Simulation summary

crystal  symmetry  method  result
ZrVW  Imma  PET-OMAD-S (machine-learned potential)  ΔE<sub>f</sub> -0.1 eV/atom
Au<sub>3</sub>Cu  Pmmn, orthorhombic  r2SCAN meta-GGA  a 4.692 Å; b-axis length 5.593 Å; length of lattice vector c 4.932 Å; volumetric mass density 16.79 g/cm3; mean NN distance 2.786 Å; distance from copper to the closest atom in its first coordination shell 2.797 Å